Computed values

formula	space group	theory	result
ordered Ga₀.₅Al₀.₅P	R3m	r²SCAN+rVV10	density 3.25 g cm⁻³; ΔE vs. competing phases 3 meV atom⁻¹; cohesive energy 4.09 eV per atom
CrB-type SrGe	-	DFT (r2SCAN)	density 4.62 g cm⁻³; ΔE vs. competing phases -47 meV atom⁻¹; cohesive energy 3.56 eV per atom; electronic density of states at the Fermi level N(EF) 0.26 per eV per atom